HISS gives antisite C on the Si sublattice neighboring a F atom occupying a C lattice site (CSi–FC) in 4H-SiC (Si_h–C_k site pair, total magnetization 1 μ_B (q = +2) and 0 μ_B (q = +1)) (remark: may be a broken-symmetry spin state; one vibration describes it poorly; such barriers missed their lab check, and real ones can be far lower) a hole capture barrier from Marcus theory (initial charge state +1) of 0.88 eV.

HSE06 hybrid DFT predicts that a Ca atom occupying a Ga lattice site neighboring a missing Ga atom (CaGa–VGa) in hexagonal GaN (M_tot = 1 μ_B at q = -1, M_tot = 2 μ_B at q = -2, metastable state at q = -2) (remark: one charge is never the lowest (negative U); the pair isn't bound at some charges; from an extrapolated curve; such barriers missed their lab check, and real ones can be far lower) has a Marcus barrier for conduction-band electron capture by the -1 charge state of 0.19 eV, a classical barrier for hole capture at charge state -2 (configuration-coordinate diagram) of 1.61 eV and a hole capture barrier from Marcus theory (initial charge state -2) of 1.10 eV.

HSE06 hybrid DFT predicts that a substitutional In dopant neighboring a substitutional Sn dopant (InSi–SnSi) in c-Si (N↑ − N↓ equivalent to 1 μB at q = 0 and 0 μB at q = -1) (remark: the pair isn't bound at some charges; such barriers missed their lab check, and real ones can be far lower) has a Marcus barrier for conduction-band electron capture by the 0 charge state of 0.68 eV and a hole capture barrier from Marcus theory (initial charge state -1) of 0.09 eV.

r2SCAN meta-GGA gives a Mo atom occupying an In lattice site neighboring a missing In atom (MoIn–VIn) in bixbyite In2O3 [Ia-3] (In sites: CN = 6 to O, d_avg = 2.19 Å, and CN = 6 to O, d_avg = 2.19 Å, M = 0 μB (q = +2), 1 μB (q = +1), metastable at q = +1) (remark: one charge is never the lowest (negative U); the host also self-traps holes; from an extrapolated curve; such barriers missed their lab check, and real ones can be far lower) a hole capture barrier from Marcus theory (initial charge state +1) of 0.13 eV.

r2SCAN meta-GGA gives Pt on Zr's site in monoclinic ZrO2 [P21/c] (net spin 0 μB at charge 0 and 1 μB at charge -1) (remark: one charge is never the lowest (negative U); such barriers missed their lab check, and real ones can be far lower) a Marcus barrier for conduction-band electron capture by the 0 charge state of 0.01 eV.

DD-r²SCAN predicts that a Cu atom occupying a Ti lattice site (CuTi) in rutile (TiO2) (N↑ − N↓ equivalent to 1 μB at q = -2 and 0 μB at q = -3) (remark: a lower electronic state was found; depends on the cell's size; the host also self-traps holes; such barriers missed their lab check, and real ones can be far lower) has a hole capture barrier from Marcus theory (initial charge state -3) of 1.79 eV.

HSE06 hybrid DFT predicts that a P atom occupying an O lattice site (PO) in beta-Ga2O3 [C2/m] (O site, CN = 4 (Ga), d_avg = 2.01 Å, M = 0 μB (q = +5), 1 μB (q = +4)) (remark: it has rearranged away from the named sites; the same atoms are lower as another defect; one charge is never the lowest (negative U); an unsure charge correction; the host also self-traps holes; from an extrapolated curve; such barriers missed their lab check, and real ones can be far lower) has a hole capture barrier from Marcus theory (initial charge state +4) of 0.08 eV.

HISS predicts that Si on As's site next to a vacancy of Ga in zinc-blende GaAs [F-43m] (net spin 0 μB at charge 0 and 1 μB at charge -1) (remark: it has rearranged away from the named sites; the same atoms are lower as another defect; one charge is never the lowest (negative U); one vibration describes it poorly; from an extrapolated curve; such barriers missed their lab check, and real ones can be far lower) has a Marcus barrier for conduction-band electron capture by the 0 charge state of 0.01 eV, a classical barrier for hole capture at charge state -1 (configuration-coordinate diagram) of 0.32 eV and a hole capture barrier from Marcus theory (initial charge state -1) of 0.03 eV.